amorphous In-Zn-O with In:Zn = 1:5, Zn atom (bonded to 3 O; to 4 O without the defect; 2.51 Å from the defect) at an O vacancy (charge 0; the missing O was bonded to 1 In and 3 Zn; nearest metals In at 2.1 Å, Zn at 2.2 Å, Zn at 2.5 Å, Zn at 2.7 Å and Zn at 3.1 Å)
functional: DFT (r2SCAN)
remark: not checked against measurements; a learned potential made the glass; it may ionize in a larger cell; with the core hole its sign may differ
initial-state ΔBE(Zn 1s) vs. the Zn mean in the defect-free film: 1.06 eV
initial-state ΔBE(Zn 1s) vs. the same atom without the defect: 0.93 eV

amorphous Ga-Zn-O with Ga:Zn = 1:5, Zn atom (bonded to 4 O; 2.72 Å from the defect) at an O vacancy (charge 0; the missing O was bonded to 1 Ga and 3 Zn; nearest metals Ga at 1.5 Å, Zn at 1.6 Å, Zn at 2.7 Å, Zn at 2.8 Å and Zn at 3.1 Å)
functional: DFT (r2SCAN)
remark: not checked against measurements; a learned potential made the glass; with the core hole its sign may differ
initial-state ΔBE(Zn 1s) vs. the Zn mean in the defect-free film: 0.29 eV
initial-state ΔBE(Zn 1s) vs. the same atom without the defect: 0.14 eV

amorphous In-Zn-O with In:Zn = 1:2, Zn atom (bonded to 4 O; 2.54 Å from the defect) at interstitial H (charge +1; as a hydroxyl; nearest metals Zn at 2.4 Å, Zn at 2.5 Å, In at 2.7 Å, In at 2.7 Å and Zn at 3.0 Å)
functional: DFT (r2SCAN)
remark: not checked against measurements; a learned potential made the glass; without the cell's charged background, about 0.2 eV higher per unit of positive charge; with the core hole its sign may differ
initial-state ΔBE(Zn 1s) vs. the Zn mean in the defect-free film: 0.12 eV
initial-state ΔBE(Zn 1s) vs. the same atom without the defect: 0.35 eV

amorphous Ga-Zn-O with Ga:Zn = 1:2, Zn atom (bonded to 4 O; 3.87 Å from the defect) at an O vacancy holding one H (charge -1; as H on metal; the missing O was bonded to 3 Ga; nearest metals Ga at 1.5 Å, Ga at 1.9 Å, Ga at 2.0 Å, Zn at 2.5 Å and Zn at 3.4 Å)
functional: DFT (r2SCAN)
remark: not checked against measurements; a learned potential made the glass; it may ionize in a larger cell; metals trap two of the electrons, and in HSE06 such forms are almost never as stable as charge +1; without the cell's charged background, about 0.2 eV higher per unit of positive charge; with the core hole its sign may differ
initial-state ΔBE(Zn 1s) vs. the Zn mean in the defect-free film: -0.92 eV
initial-state ΔBE(Zn 1s) vs. the same atom without the defect: -0.22 eV

In-Ga-Zn oxide (amorphous, 1:1:2 metal atomic ratio), Zn atom (bonded to 4 O; 2.78 Å from the defect) at an O vacancy with one H 2.2 Å away (charge -1; as H on metal; the missing O was bonded to 2 Ga and 1 Zn; the metals nearest to the vacant site are Ga at 1.6 Å, Zn at 1.7 Å, Ga at 2.7 Å, Zn at 3.1 Å and Zn at 3.2 Å)
functional: DFT (r2SCAN)
remark: not checked against measurements; a learned potential made the glass; metals trap two of the electrons, and in HSE06 such forms are almost never as stable as charge +1; includes a lasting rearrangement of the glass; without the cell's charged background, about 0.2 eV higher per unit of positive charge; with the core hole its sign may differ
initial-state ΔBE(Zn 1s) vs. the Zn mean in the defect-free film: -0.42 eV
initial-state ΔBE(Zn 1s) vs. the same atom without the defect: -0.21 eV

amorphous In-Zn-O with In:Zn = 1:3, Zn atom (bonded to 4 O; 3.96 Å from the defect) at interstitial H (charge -1; as a hydroxyl; nearest metals Zn at 2.4 Å, Zn at 2.9 Å, In at 2.9 Å, Zn at 2.9 Å and In at 3.0 Å)
functional: DFT (r2SCAN)
remark: not checked against measurements; a learned potential made the glass; it may ionize in a larger cell; metals trap two of the electrons, and in HSE06 such forms are almost never as stable as charge +1; includes a lasting rearrangement of the glass; without the cell's charged background, about 0.2 eV higher per unit of positive charge; with the core hole its sign may differ
initial-state ΔBE(Zn 1s) vs. the Zn mean in the defect-free film: -0.03 eV
initial-state ΔBE(Zn 1s) vs. the same atom without the defect: -0.19 eV

In-Ga-Zn oxide (amorphous, 5:1:6 metal atomic ratio), Zn atom (bonded to 4 O; 3.48 Å from the defect) at an O vacancy holding one H (charge -1; as H on metal; the missing O was bonded to 2 In and 2 Zn; nearest metals Zn at 2.0 Å, In at 2.0 Å, Zn at 2.2 Å, In at 2.4 Å and Zn at 3.1 Å)
functional: DFT (r2SCAN)
remark: not checked against measurements; a learned potential made the glass; it may ionize in a larger cell; metals trap two of the electrons, and in HSE06 such forms are almost never as stable as charge +1; without the cell's charged background, about 0.2 eV higher per unit of positive charge; with the core hole its sign may differ
initial-state ΔBE(Zn 1s) vs. the Zn mean in the defect-free film: -0.38 eV
initial-state ΔBE(Zn 1s) vs. the same atom without the defect: 0.10 eV